Relaxed structures from a DFT study of Al on Si's site next to C on Si's site in SiC (F-43m); 3C polytype

They can include metastable forms, forms that only their symmetry keeps from distorting, and reference structures, such as a clean host or a free molecule. Many lattices were held, and may come from another functional. Learned potentials proposed many of the starting structures, and made any amorphous part.

A supercell with the defect (1 Al, 46 C and 43 Si atoms, charge -1), relaxed in r2SCAN:
90
Lattice="6.535 6.535 -4.3567 -6.535 4.3567 -6.535 -6.535 4.3567 6.535" pbc="T T T"
C -1.135 9.75 -9.755
Si -0.011 8.715 -8.716
Si -2.136 10.913 -8.729
C -1.087 7.613 -7.614
C -3.25 9.829 -7.617
C 1.094 9.803 -7.617
Al -6.537 4.393 -6.5
Si -4.401 6.553 -6.476
Si -2.17 8.724 -6.537
Si 2.187 8.716 -6.529
Si -4.35 10.897 -6.534
C 1.092 7.618 -5.451
C -1.078 9.825 -5.466
C -3.236 11.979 -5.466
C -5.406 14.127 -5.481
C -1.088 5.445 -5.445
C -3.253 7.641 -5.446
C -5.445 9.81 -5.441
C -5.528 5.621 -5.271
Si -2.177 6.537 -4.354
Si 2.186 6.534 -4.357
Si -4.387 8.684 -4.367
Si 0.006 8.719 -4.367
Si -6.544 10.896 -4.356
Si -2.182 10.885 -4.367
Si -4.355 13.081 -4.381
Si -4.401 4.416 -4.34
C -6.51 6.548 -4.344
C -7.501 5.566 -3.38
C -5.561 7.526 -3.365
C -1.091 3.279 -3.278
C -3.254 5.447 -3.251
C 1.092 5.444 -3.268
C -1.085 7.624 -3.267
C 3.271 7.624 -3.269
C -7.636 9.807 -3.256
C -3.286 9.783 -3.273
C 1.087 9.805 -3.267
C -5.446 11.983 -3.279
Si -0.014 2.18 -2.178
Si -6.517 4.394 -2.213
Si -2.173 4.355 -2.167
Si 2.189 4.364 -2.174
Si -8.677 6.548 -2.216
Si -4.388 6.525 -2.208
Si 0.006 6.524 -2.17
Si -6.553 8.686 -2.204
Si -2.182 8.711 -2.179
Si 2.183 8.712 -2.179
Si -8.733 10.891 -2.159
Si -4.367 10.89 -2.191
Si -0.01 10.893 -2.175
C -1.136 1.138 -1.143
C -3.254 3.274 -1.063
C 1.094 3.276 -1.089
C -5.445 5.449 -1.082
C -1.083 5.424 -1.064
C -7.634 7.631 -1.081
C -3.286 7.618 -1.109
C 1.088 7.619 -1.094
C -9.838 9.807 -1.058
C -5.448 9.78 -1.11
C -1.097 9.801 -1.091
C -3.285 11.979 -1.103
Si -2.135 2.162 0.021
Si 0.019 4.324 0.037
Si -4.352 4.357 0.004
Si -6.543 6.535 0.001
Si -2.182 6.528 -0.003
Si -8.731 8.721 0.007
Si -4.356 8.709 -0.004
Si 0.01 8.722 0.007
Si -6.536 10.88 -0.007
Si -2.179 10.909 -0.001
C -7.642 5.449 1.09
C -3.245 5.423 1.093
C -5.442 7.615 1.088
C -1.098 7.625 1.084
C -9.837 7.655 1.091
C -3.269 9.8 1.086
C -0.965 3.157 1.206
Si -2.138 4.319 2.189
Si -4.352 6.517 2.186
Si -8.737 6.552 2.178
Si -6.534 8.712 2.177
Si -2.178 8.713 2.195
C -3.26 3.272 3.261
C -5.452 5.441 3.267
C -3.279 7.612 3.27
Si -4.365 4.344 4.364

A supercell with the defect (1 Al, 46 C and 43 Si atoms, charge -1), relaxed in HSE06:
90
Lattice="6.535 6.535 -4.3567 -6.535 4.3567 -6.535 -6.535 4.3567 6.535" pbc="T T T"
C -1.137 9.749 -9.753
Si -0.01 8.714 -8.715
Si -2.134 10.916 -8.729
C -1.086 7.613 -7.614
C -3.249 9.831 -7.617
C 1.094 9.803 -7.616
Al -6.537 4.394 -6.498
Si -4.402 6.553 -6.474
Si -2.169 8.724 -6.538
Si 2.188 8.716 -6.528
Si -4.35 10.898 -6.534
C 1.092 7.618 -5.451
C -1.078 9.827 -5.468
C -3.234 11.979 -5.467
C -5.405 14.125 -5.482
C -1.087 5.444 -5.446
C -3.252 7.642 -5.446
C -5.445 9.81 -5.441
C -5.532 5.629 -5.263
Si -2.177 6.537 -4.355
Si 2.186 6.534 -4.356
Si -4.389 8.682 -4.367
Si 0.006 8.719 -4.368
Si -6.544 10.896 -4.356
Si -2.183 10.884 -4.367
Si -4.354 13.081 -4.382
Si -4.402 4.418 -4.339
C -6.511 6.55 -4.342
C -7.494 5.574 -3.386
C -5.569 7.52 -3.371
C -1.091 3.279 -3.279
C -3.254 5.447 -3.251
C 1.093 5.444 -3.269
C -1.085 7.624 -3.267
C 3.271 7.624 -3.269
C -7.636 9.807 -3.255
C -3.288 9.781 -3.273
C 1.086 9.805 -3.268
C -5.446 11.983 -3.28
Si -0.013 2.181 -2.179
Si -6.517 4.396 -2.215
Si -2.173 4.354 -2.167
Si 2.19 4.365 -2.173
Si -8.676 6.548 -2.217
Si -4.39 6.525 -2.21
Si 0.006 6.524 -2.17
Si -6.553 8.685 -2.205
Si -2.183 8.711 -2.18
Si 2.183 8.712 -2.179
Si -8.734 10.891 -2.159
Si -4.367 10.89 -2.191
Si -0.01 10.893 -2.175
C -1.137 1.139 -1.144
C -3.252 3.274 -1.061
C 1.095 3.277 -1.089
C -5.445 5.449 -1.082
C -1.082 5.422 -1.063
C -7.635 7.631 -1.081
C -3.287 7.617 -1.11
C 1.088 7.619 -1.094
C -9.84 9.807 -1.057
C -5.448 9.779 -1.111
C -1.098 9.8 -1.091
C -3.285 11.978 -1.103
Si -2.134 2.163 0.024
Si 0.019 4.322 0.039
Si -4.352 4.357 0.004
Si -6.543 6.535 0.001
Si -2.182 6.528 -0.004
Si -8.732 8.721 0.007
Si -4.356 8.708 -0.005
Si 0.009 8.721 0.007
Si -6.536 10.879 -0.007
Si -2.18 10.909 -0.001
C -7.643 5.449 1.09
C -3.243 5.421 1.093
C -5.441 7.614 1.088
C -1.099 7.625 1.083
C -9.839 7.657 1.092
C -3.269 9.799 1.086
C -0.957 3.15 1.214
Si -2.136 4.318 2.189
Si -4.352 6.517 2.186
Si -8.738 6.553 2.178
Si -6.533 8.712 2.176
Si -2.179 8.713 2.195
C -3.26 3.273 3.261
C -5.452 5.441 3.267
C -3.28 7.612 3.27
Si -4.364 4.344 4.363

A supercell with the defect (1 Al, 46 C and 43 Si atoms, charge -1), relaxed in PBEsol:
90
Lattice="6.535 6.535 -4.3567 -6.535 4.3567 -6.535 -6.535 4.3567 6.535" pbc="T T T"
C -1.135 9.75 -9.754
Si -0.008 8.714 -8.715
Si -2.132 10.919 -8.727
C -1.085 7.613 -7.615
C -3.248 9.833 -7.617
C 1.095 9.803 -7.616
Al -6.534 4.396 -6.497
Si -4.404 6.552 -6.473
Si -2.168 8.724 -6.538
Si 2.189 8.716 -6.527
Si -4.351 10.898 -6.533
C 1.093 7.617 -5.451
C -1.077 9.828 -5.469
C -3.233 11.979 -5.468
C -5.406 14.127 -5.481
C -1.087 5.444 -5.446
C -3.251 7.642 -5.447
C -5.446 9.81 -5.441
C -5.538 5.634 -5.258
Si -2.177 6.537 -4.355
Si 2.186 6.534 -4.356
Si -4.391 8.68 -4.366
Si 0.006 8.719 -4.368
Si -6.546 10.897 -4.356
Si -2.183 10.883 -4.367
Si -4.353 13.08 -4.381
Si -4.404 4.419 -4.341
C -6.513 6.55 -4.342
C -7.489 5.58 -3.392
C -5.574 7.515 -3.376
C -1.091 3.279 -3.279
C -3.253 5.446 -3.251
C 1.093 5.443 -3.268
C -1.084 7.624 -3.267
C 3.271 7.625 -3.268
C -7.637 9.808 -3.255
C -3.289 9.78 -3.274
C 1.085 9.805 -3.267
C -5.445 11.983 -3.281
Si -0.012 2.182 -2.179
Si -6.519 4.398 -2.216
Si -2.173 4.354 -2.167
Si 2.192 4.366 -2.173
Si -8.674 6.546 -2.219
Si -4.391 6.526 -2.212
Si 0.006 6.523 -2.169
Si -6.552 8.683 -2.206
Si -2.183 8.71 -2.18
Si 2.182 8.713 -2.178
Si -8.735 10.891 -2.158
Si -4.367 10.889 -2.192
Si -0.011 10.893 -2.175
C -1.136 1.139 -1.143
C -3.251 3.273 -1.059
C 1.096 3.277 -1.09
C -5.445 5.449 -1.082
C -1.082 5.421 -1.062
C -7.635 7.631 -1.081
C -3.288 7.617 -1.111
C 1.087 7.62 -1.093
C -9.841 9.808 -1.056
C -5.448 9.778 -1.112
C -1.098 9.8 -1.091
C -3.285 11.978 -1.103
Si -2.132 2.165 0.027
Si 0.018 4.32 0.041
Si -4.353 4.357 0.004
Si -6.544 6.535 0.001
Si -2.183 6.528 -0.005
Si -8.732 8.721 0.007
Si -4.356 8.708 -0.005
Si 0.008 8.722 0.007
Si -6.535 10.878 -0.008
Si -2.18 10.908 -0.001
C -7.645 5.449 1.091
C -3.242 5.42 1.093
C -5.441 7.613 1.088
C -1.1 7.625 1.082
C -9.841 7.658 1.092
C -3.269 9.799 1.085
C -0.952 3.145 1.22
Si -2.134 4.317 2.187
Si -4.351 6.516 2.185
Si -8.739 6.553 2.178
Si -6.532 8.711 2.176
Si -2.179 8.713 2.194
C -3.261 3.273 3.261
C -5.452 5.441 3.267
C -3.279 7.613 3.269
Si -4.364 4.345 4.363

A supercell with the defect (1 Al, 46 C and 43 Si atoms, charge -1), relaxed in RPBE:
90
Lattice="6.535 6.535 -4.3567 -6.535 4.3567 -6.535 -6.535 4.3567 6.535" pbc="T T T"
C -1.135 9.751 -9.755
Si -0.009 8.715 -8.715
Si -2.134 10.917 -8.727
C -1.086 7.613 -7.615
C -3.249 9.832 -7.617
C 1.095 9.803 -7.616
Al -6.534 4.395 -6.498
Si -4.402 6.552 -6.474
Si -2.169 8.724 -6.538
Si 2.189 8.716 -6.528
Si -4.351 10.898 -6.533
C 1.093 7.617 -5.451
C -1.077 9.827 -5.468
C -3.234 11.979 -5.467
C -5.406 14.127 -5.481
C -1.087 5.444 -5.446
C -3.252 7.642 -5.446
C -5.445 9.81 -5.441
C -5.534 5.629 -5.263
Si -2.177 6.537 -4.355
Si 2.186 6.534 -4.356
Si -4.39 8.682 -4.365
Si 0.006 8.719 -4.368
Si -6.545 10.897 -4.356
Si -2.183 10.883 -4.367
Si -4.353 13.08 -4.381
Si -4.403 4.417 -4.341
C -6.512 6.549 -4.342
C -7.495 5.574 -3.387
C -5.569 7.52 -3.371
C -1.091 3.279 -3.279
C -3.253 5.446 -3.251
C 1.093 5.444 -3.269
C -1.084 7.624 -3.267
C 3.271 7.625 -3.268
C -7.637 9.808 -3.255
C -3.288 9.781 -3.273
C 1.086 9.805 -3.267
C -5.445 11.983 -3.28
Si -0.012 2.181 -2.178
Si -6.519 4.396 -2.215
Si -2.173 4.354 -2.167
Si 2.191 4.365 -2.173
Si -8.676 6.546 -2.217
Si -4.39 6.527 -2.211
Si 0.006 6.523 -2.17
Si -6.552 8.685 -2.205
Si -2.183 8.71 -2.18
Si 2.182 8.712 -2.178
Si -8.734 10.891 -2.158
Si -4.367 10.89 -2.191
Si -0.011 10.893 -2.175
C -1.135 1.138 -1.143
C -3.252 3.273 -1.06
C 1.096 3.277 -1.09
C -5.445 5.449 -1.082
C -1.082 5.422 -1.063
C -7.635 7.631 -1.081
C -3.287 7.617 -1.111
C 1.087 7.619 -1.093
C -9.84 9.807 -1.056
C -5.448 9.778 -1.111
C -1.098 9.8 -1.09
C -3.285 11.978 -1.103
Si -2.133 2.165 0.025
Si 0.017 4.322 0.039
Si -4.353 4.357 0.004
Si -6.544 6.535 0.001
Si -2.183 6.528 -0.004
Si -8.731 8.721 0.007
Si -4.356 8.708 -0.005
Si 0.008 8.722 0.007
Si -6.535 10.879 -0.008
Si -2.18 10.908 -0.001
C -7.644 5.449 1.091
C -3.243 5.421 1.093
C -5.441 7.613 1.088
C -1.1 7.625 1.083
C -9.84 7.657 1.092
C -3.269 9.799 1.085
C -0.957 3.15 1.214
Si -2.135 4.318 2.187
Si -4.351 6.516 2.185
Si -8.738 6.553 2.178
Si -6.532 8.711 2.176
Si -2.179 8.713 2.194
C -3.261 3.273 3.261
C -5.452 5.441 3.267
C -3.279 7.613 3.269
Si -4.364 4.345 4.363
